* Mn₇Fe intermetallic (#225): WC (remark: doubtful: it includes the strain energy of another functional's geometry) E_form 0.01 eV atom⁻¹
* Y₄PbPTe₂ (#74): PET-OMAD-S (machine-learned potential) E_form -1.24 eV atom⁻¹